{"compound": "wurtzite indium(III) nitride", "space_group": "#186", "system": "lithium dopant on an indium site (Li_In), 1 in 18", "method": "MS0", "net spin moment of the cell [μB]": 0.000, "largest spin moment on one atom [μB]": 0.000}
{"compound": "orthorhombic LaNiO3", "space_group": "#74", "system": "zinc dopant on a nickel site (Zn_Ni), 1 in 8", "method": "r2SCAN meta-GGA", "remark": "doubtful: two programs disagree under PBEsol", "net spin moment of the cell [μB]": 6}
{"compound": "monoclinic ordered Ge0.2Si0.8O2", "space_group": "#8", "system": "nitrogen dopant on an oxygen site (N_O) (site 3 of 7), 1 in 20", "method": "r2SCAN+D3(BJ)", "net spin moment of the cell [μB]": 1, "largest spin moment on one atom [μB]": 0.613}
{"compound": "rhombohedral Li7TaO6", "space_group": "#146", "system": "manganese dopant on a lithium site (Mn_Li) (site 1 of 3), 1 in 14", "method": "DFT (PBEsol)", "net spin moment of the cell [μB]": 4, "largest spin moment on one atom [μB]": 4.107}